Calculated properties

| Formula | Symmetry | System | Theory | Remark | Result |
|---|---|---|---|---|---|
| Mn3(PO4)2 | P21/c | - | r2SCAN+U | the magnetic order is undecided | largest atomic magnetic moment 4.25 Bohr magnetons; magnetisation μ0M 0.37 T; energy by which FM order is favored over the best competing order -10 meV per magnetic atom |
| KAu3Sn3 | Pmmn | (012) surface | r²SCAN | - | electron work function 4.0 eV |
| In2Fe3Mn4 | P-1, no. 2 | (001) facet | r²SCAN | - | electron work function 4.0 eV |
| Ruddlesden-Popper ZrSr2O4 | I4/mmm, no. 139 | - | r²SCAN | - | formation energy per atom -3.4 eV per atom |
| FeHf3N | Cmcm, no. 63 | (130) facet | r²SCAN | - | electron work function 3.9 eV |
| V5TiC4 | C2/m, no. 12 | - | PBEsol | - | formation energy per atom -0.6 eV per atom |
| Zn2GaO2N | Cmc21 | - | r2SCAN+rVV10 | - | shear modulus G 61 GPa; Young's modulus 164 GPa |
| SnNi2Sc2 | P4/mbm, no. 127 | - | PBEsol | - | bulk elastic modulus 114 GPa |
| Zr8O3N | C2/m | (20-1) surface | r²SCAN | - | specific surface energy 1.7 J/m² |
| luzonite-type Ga3InP4 | - | (110) facet | r²SCAN | - | specific surface energy 0.8 J/m² |
| VFe4 | Fmmm | - | r²SCAN | - | formation energy per atom 0.0 eV per atom |
| Cu2ZrSi2 | I4/mmm, no. 139 | (103) facet | r²SCAN | - | specific surface energy 1.4 J/m² |